First-principles data

We ran optB88-vdW//r2SCAN+rVV10 on a full inhibitor layer of (dimethylamino)dimethyl(octyl)silane (bound by SiMe2(nOct)(NMe2) → SiC12H28N* + ½ H2) on clean TiN(100) surface (1.78 nm² cell, 1.1 molecules per nm²) (remark: r2SCAN+rVV10 missed its lab check on layers' densities and losses; this layer may not form) and found that its mean reaction energy per molecule is -1.40 eV. When a full inhibitor layer of aniline (bound by aniline + OH* → C6H6N* + H2O) on surface-hydroxylated (-111)-oriented monoclinic HfO2 carrying 2.3 terminally bound and 2.3 bridged OH per nm² (1.31 nm² cell, 4.6 molecules per nm²) is calculated with r2SCAN+rVV10 (remark: this method missed its lab check on layers' densities and losses; the full layer is unfavourable at 200 °C and 100 Pa), the mean reaction energy per molecule is 0.27 eV.